DFT results

Rh(CH₂CHCH₂)(CO)₂* → Rh(CO)₂* + CH₂CHCH₂* on Al/Rh-terminated RhAl(110) with 15.8 Rh/nm² preadsorbed, 1.01 nm² of surface per periodic cell
functional: RPBE//rev-vdW-DF2
remark: the saddle is mainly another motion than the bond's breaking; it binds differently on the clean surface
energy of the transition state less that on the clean surface, both relative to the gas: 0.35 eV

diamond-cubic Ge (Fd-3m), Sb at a substitutional site adjacent to C at a substitutional site (Sb_Ge–C_Ge), at the measured lattice, charge +1, C3v symmetry, local vibrational mode: the 2nd highest of 2
functional: HSE
harmonic wavenumber (64-site cell, one k-point): 493 cm-1

non-crystalline In–Ga–Zn oxide with [In]:[Ga]:[Zn] = 3:1:1, O atom (bonded to 1 In, 1 Ga and 1 Zn; 2.81 Å from the defect) at an O vacancy holding one H (charge -1; as H on metal; the missing O was bonded to 2 In and 2 Zn; nearest metals Zn at 1.7 Å, In at 1.9 Å, Zn at 2.2 Å, In at 2.4 Å and Zn at 3.3 Å)
functional: HSE06 on r2SCAN geometries
remark: such values missed their lab check; a learned potential made the glass; it may ionize in a larger cell; metals trap two of the electrons, and in HSE06 such forms are almost never as stable as charge +1; the sign means little, as η is near 1
quadrupole coupling C_Q of ¹⁷O: 3.18 MHz

amorphous indium zinc oxide with an atomic In:Zn ratio of 2:1, Zn atom (bonded to 4 O; 2.68 Å from the defect) at interstitial H (charge -1; as a hydroxyl; nearest metals Zn at 2.2 Å, In at 2.3 Å, In at 2.4 Å, In at 2.6 Å and Zn at 2.7 Å)
functional: LAK on r2SCAN geometries
remark: such values missed their lab check; a learned potential made the glass; it may ionize in a larger cell; metals trap two of the electrons, and in HSE06 such forms are almost never as stable as charge +1; includes a lasting rearrangement of the glass
quadrupole coupling C_Q of ⁶⁷Zn: -26.0 MHz

initial TS of acidic hydrolytic cleavage of the Si–N bond in SiF₃–N(SiH₃)₂ (silicon nitride cluster model) by H₃O⁺ in aqueous solution, 6 further explicit waters, etchant at 1 mol/L, associative path; at this point: Si-O forms
functional: ωB97M-V/SMD//B3LYP-D4
Si-N Wiberg bond order (bond to the leaving group): 0.80
intrinsic atomic orbital charge on the central Si: 2.01 e
intrinsic atomic orbital charge on the leaving N: -1.35 e
Si-O Wiberg bond order (forming bond): 0.20

gas-phase transition state for the protolysis MoOF₄ + (CH₃)₃CNH₂ → MoO((CH₃)₃CNH)F₃ + HF, along the singlet reaction coordinate
functional: ωB97X-D3(BJ)
H-F distance (forming bond): 1.06 Å
H-F Mayer bond order (forming bond): 0.66

amorphous In-Ga-Zn oxide (In:Ga:Zn = 2:1:2), O atom (bonded to 4 Zn; 3.72 Å from the defect) at an O vacancy (charge +2; the missing O was bonded to 1 In and 3 Zn; nearest metals Zn at 1.9 Å, Zn at 2.4 Å, Zn at 2.4 Å, In at 2.6 Å and Zn at 3.1 Å)
functional: HSE06 on r2SCAN geometries
remark: such values missed their lab check; a learned potential made the glass
quadrupole coupling C_Q of ¹⁷O: -1.85 MHz

α-quartz SiO₂, Mg-on-Si substitution adjacent to a Ge-on-Si substitution (Mg_Si–Ge_Si), charge -1, spin 1/2, about C1 symmetry, nucleus: O with 2 Si at 1.61 to 1.63 Å, 5.01 Å from the atom with the most spin
functional: HSE
remark: HSE06, which gave the structure, may spread the hole too far
isotropic ¹⁷O hyperfine coupling a: -0.67 MHz
axial ¹⁷O hyperfine coupling b (A∥ = a + 2b): -4.95 MHz
quadrupole coupling eQVzz/h of ¹⁷O: -5.35 MHz
field-gradient asymmetry η: 0.32
net spin on the atom (in its Voronoi cell): 0.026 electrons
net p spin on the atom (in its PAW sphere): 0.024 electrons